DFT results

formula & case & functional & remark & thermodynamic transition level ε(+3/+2) relative to the valence band maximum of amorphous Al$_{2}$O$_{3}$ [eV] \\
\hline
O vacancy with added H near the amorphous Al$_{2}$O$_{3}$/amorphous SiO$_{2}$ interface & 2.1 Å into the amorphous Al2O3 from interface 1 & DFT (r2SCAN) & one site in one model; a metastable level in HSE06; the passivant doesn't stay bonded at the defect; an unsure charge correction; its depth differs with its charge; the same calculation in HSE06 missed its lab check & 2.66 \\